* cesium lead chloride (CsPbCl3) in #62: PBE0 computed minimum vertical band gap 5.194 eV
* zinc oxide (ZnO), 2D form, +1.5% equibiaxial in-plane strain: HSE06@PBE computed minimum vertical band gap 4.695 eV